An ordered monolayer of the thiol C12H10S (R-SH → RS* + ½ H2, R = biphenyl-4-yl) on bare Ni(111) substrate (1-molecule cell, 3.21 molecules/nm²) was studied in optB88-vdW on rev-vdW-DF2 geometries (remark: not checked against measurements; uncertain by about 0.2 μB), where its change in slab spin moment due to the molecular overlayer (ferromagnetic state) equals -0.7 μB per molecule.
Within BEEF-vdW on rev-vdW-DF2 geometries, an ordered monolayer of the alkyne C20H38 (R-C≡CH → RCC* + ½ H2, R = octadecyl) on bare Co(0001) (4.76 molecules per nm², 1 per cell) (remark: not checked against measurements; uncertain by about 0.2 μB) is found to have a change in slab spin moment due to the molecular overlayer (ferromagnetic state) of -1.2 μB per molecule.